{"compound": "bare (110)-oriented GaP substrate", "system": "etch step *Ga + *PH2 + HF(g) → *Ga-F + PH3(g) (HF turning PH2 into PH3; once the site has reacted with 2 HF), 1.25 nm² cell", "method": "r2SCAN+rVV10", "length of the new Ga-F bond in the product [Å]": 2.20}